Simulation summary

At the r2SCAN-D4//ωB97X-D3(BJ) level, an intermediate of the gas-phase reaction Ru(C2H5)Cp(CO)2 + Si(OH)3(Si(OH)3) → Ru(Si(OH)3)(C2H5)(CO)2 + Si(OH)3(cyclo[CHCHCHCHCH]) (singlet, whose only reacting bonds are the old Ru-C and the new Ru-Si; second reactant: a molecular model of an oxygen vacancy, which is an Si-Si bond; surface modeled: silica) (remark: not checked against measurements) shows a relative enthalpy at 298 K (vs. separated reactants) of 94.2 kJ/mol. At the DFT-r2SCAN level, Na migration by the interstitial mechanism in wurtzite BeO (P63mc) (path: the lowest for long-range travel within one plane, charge +1) (remark: not checked against measurements) shows a migration barrier of 0.60 eV, a volume of migration, defined as +∂E_m/∂p of 0.2 Å3, a strain derivative of the migration barrier for biaxial strain in the (001) plane (tensile positive) of 98 meV/% and a slope of the hopping barrier versus tensile strain for uniaxial loading along [100] of 37 meV/%. At the transition-state theory on RPBE-D3(0) on r2SCAN+rVV10 geometries level, one H2S molecule on free-standing graphene with a ten-atom hole (two fused rings) whose 8 rim atoms each carry one H (remark: not checked against measurements; a lower path may be missing; rough, by a factor of ten or more; no tunnelling) shows a log10(rate/s⁻¹) for single-pore barrier crossing from the gas (p = 1 bar, T = 25 °C) of 4.0 and a log10(rate/s⁻¹) for single-pore barrier crossing from the gas (p = 1 bar, T = 400 °C) of 4.8. According to DD-PBE0 on HSE06 geometries, the complex formed by a lanthanum-for-hafnium substitution and a lanthanum-for-hafnium substitution (La_Hf–La_Hf) in polar orthorhombic hafnium oxide (Pca21, #29) (charge -1, spin 1/2, about C1 symmetry, nucleus: Hf with 7 O at 2.10 to 2.15 Å, 2.13 Å from the atom with the most spin) (remark: this charge is never the stable one; the defect's images may have set the spin's place; the electron may be partly the host's own; the isotropic part lacks core polarization) has a Hf-177 isotropic HFCC of -14.6 MHz and a dipolar ¹⁷⁷Hf hyperfine coupling constant T (A∥ = a_iso + 2T) of -0.46 MHz. At the r2SCAN+rVV10 level, the reaction O-H* + Ni(iPr-amd)2 → O-Ni(iPr-amd)* + HiPr-amd (first ligand exchange; iPr-amd = N,N'-diisopropylacetamidinato) on hydroxylated alpha-Al2O3 (0001) surface with 15.3 bridging OH groups per square nanometre (1.37 nm² slab cell) (remark: not checked against measurements) shows an adsorption energy before reaction (negative if bound) of -1.48 eV, a reaction energy ΔE, separated reactants → separated products of -0.15 eV, a reaction energy at the most stable site found, from separated reactants to separated products of -0.68 eV, a reaction energy from separated reactants to adsorbed products, before desorption of -1.39 eV and a ΔE_des of the gaseous product of 1.24 eV. At the DFT-r2SCAN level, (10-10) cleavage through a layer of substitutional Si on N sites in AlN (aluminum nitride) (P63mc, #186) (WZ phase, Si coverage of the plane 1.62 nm⁻² = 1 per 4 primitive surface cells, cell charge q = 0, interlayer distance at the cut 1.79 Å, both surfaces Al–N terminated) shows a cohesive stress at a rigid separation of 0.25 Å of 34.2 GPa, a cohesive stress at a rigid separation of 0.45 Å of 39.8 GPa, a cohesive stress at a rigid separation of 0.65 Å of 37.5 GPa, a cohesive stress at a rigid separation of 0.9 Å of 30.6 GPa, a cohesive stress at a rigid separation of 1.4 Å of 16.2 GPa and a cohesive stress at a rigid separation of 2.2 Å of 4.91 GPa. According to TASK on r2SCAN geometries, AlSb (F-43m) with Zn on 1.56% of the Al sites (2.7×10²⁰ cm⁻³) (periodic array of neutral dopants, at the undoped r2SCAN+rVV10 lattice, no spin-orbit coupling) (remark: the same calculation in HSE06 missed its lab check) has a theoretical energy gap change due to doping, between the band edges of host character of -0.039 eV. At the PBEsol ΔSCF on r2SCAN+rVV10 geometries level, a C atom (in C14H17Ru; bonded to H, 2 C and Ru, and to Ru of the surface) of reacted Ru(EtCp)2 (split into C14H17Ru (on Al and Ru) and H (on Ru)) on clean RuAl(110) slab (adsorbate coverage of 1.00 per nm²) (remark: not checked against measurements; other products may be lower) shows a core-level C 1s binding-energy shift (relative to C bonded to H, 2 C and Ru in gaseous Ru(EtCp)2, the lower in binding energy of 2 such, after adding the adsorbate-free surface's work function) of -0.55 eV. At the RPBE//rev-vdW-DF2 level, SiHCl3 on iPr-amd-precovered Co/Si-terminated CoSi(100) (1.3 iPr-amd/nm²) (1.56 nm² cell, iPr-amd: N,N'-diisopropylacetamidinate) (remark: the same calculation in rev-vdW-DF2 missed its lab check on clean surfaces) shows an adsorption energy E_ads (negative = bound) of 1.02 eV. At the HISS level, a technetium-for-zirconium substitution (Tc_Zr) in m-zirconia (spin-polarized, total moment 1 μB at charge state -4 and 0 μB at charge state -5) (remark: one charge is never the lowest (negative U)) shows a mass-weighted displacement ΔQ between charge states -4 and -5 of 1.93 amu^½ Å and a maximum ionic displacement between the -4 and -5 charge states of 0.13 Å. At the RPBE//rev-vdW-DF2 level, Rh(hfac)(CO)2 adsorbed on Rh(100) (hfac: hexafluoroacetylacetonate) (remark: the same calculation in rev-vdW-DF2 missed its lab check) shows an adsorption energy E_ads (negative = bound) of -1.37 eV and a formation energy relative to Rh(s), CH4(g), H2O(g), HF(g) and H2(g) of 14.17 eV. At the DFT-r2SCAN level, Ge-doped cubic SrTiO3 (Pm-3m) with 6.25% of the Ti sites substituted (1.0×10²¹ cm⁻³) (neutral dopants on a regular lattice, r2SCAN cell of the dopant-free crystal, SOC off) (remark: not checked against measurements) shows a doped-to-undoped conduction band velocity ratio at the filling level for one electron per dopant, corrected for supercell band folding of 0.97, a fraction of spectral weight remaining in the unfolded conduction band at the one-electron-per-dopant filling level of 76 %, a Ge character of the conduction band at the Fermi level corresponding to one electron per dopant of 0.1 % and a CB weight on replaced host atom (undoped, at E_F for n = N_dopant) of 6.1 %.